Computed values

otherwise H-covered Si(001)-2×1 with rebonded SB steps, reaction SiH3* + H* → SiH2* + H2(g) (elimination from an adsorbed fragment; the group's H leaves with the other site's H) at two neighbouring rebonded atoms at a step's foot (Si-SiH3 and Si-H), 4.73 nm² cell; r2SCAN+rVV10; zero-point correction to the activation barrier: -0.11 eV; zero-point correction to the reaction energy (to the separated products): -0.15 eV
aqueous [SnCl3]⁻, trigonal pyramidal, singlet; ωB97M-V/SMD//B3LYP-D4 with no outer waters; HOMO energy: -8.656 eV; LUMO energy (may be a diffuse state): 0.769 eV; continuum solvation energy: -199.1 kJ/mol; dipole moment (about the center of mass): 6.88 D
alpha-alumina in No. 167, N_O–C_O pair, charge +2, spin 1/2, about C1 symmetry, nucleus: O with 4 Al at 1.84 to 1.96 Å, 2.64 Å from the atom with the most spin; DD-PBE0 on HSE06 geometries; isotropic ¹⁷O hyperfine coupling a: -11.6 MHz; axial ¹⁷O hyperfine coupling b (A∥ = a + 2b): -4.22 MHz; quadrupole coupling eQVzz/h of ¹⁷O: 2.23 MHz; net spin on the atom (in its Voronoi cell): 0.024 electrons
elementary step Al(C₂H₅)Cl* → AlCl* + C₂H₅* on θ-CuAl₂(001) with Al termination; r2SCAN+rVV10//rev-vdW-DF2 (remark: the same calculation in rev-vdW-DF2 missed its lab check); activation barrier from the adsorbed reactant: 0.63 eV
S in place of one Co atom 1.9 Å below the ferromagnetic Co(0001) surface; BEEF-vdW on rescaled rev-vdW-DF2 geometries (remark: the same calculation in rev-vdW-DF2 missed its lab check on pure metals); substitution energy (S taken from gaseous H2S minus H2, Co returned to ferromagnetic solid Co): 1.05 eV; segregation energy (from the like site 4.0 Å deep, negative if this site is favored): 0.24 eV
gas-phase reaction Ta(OMe)5 + HF → TaF(OMe)4 + MeOH; transition-state theory on ωB97M(2)//PBE0-D3(BJ) (remark: not checked against measurements; the reactants first form a complex; a lower saddle may have been missed; the barrier from the reactants' complex may be much higher); log10 of the rate per molecule in s⁻¹ under 100 Pa of the co-reactant (200 °C): 5.9; log10 of the rate per molecule in s⁻¹ under 100 Pa of the co-reactant (300 °C): 5.3; log10 of the rate per molecule in s⁻¹ under 100 Pa of the co-reactant (400 °C): 4.8
monoclinic Hf₀.₅Zr₀.₅O₂, space group P21/c, Hf₁₆Zr₁₆O₆₄ SQS supercell, one configuration, matched to the polar phase's (111) plane at 0% biaxial strain, own lowest-energy orientation; r2SCAN+rVV10 (remark: the monoclinic phase is strongly distorted); mean Born effective charge of Hf: 5.24 e; mean Born effective charge of Zr: 5.31 e; mean Born effective charge of O: -2.64 e
La-incorporated HfO₂/SiO₂ on Si(001), O atom (bonded to 2 Si at 1.62 to 1.73 Å with an angle of 153°; 1.7 Å from the defect's centre; at the Si/SiO2 interface at the channel's upper face) at a Si dangling bond (backed by two Si and one O) (charge -1; 0.2 Å into the Si from the Si/SiO2 interface at the channel's upper face) in a stack; HSE06 (remark: one small model of the interface); intrinsic-atomic-orbital (IAO) charge of O (ground state): -0.89 e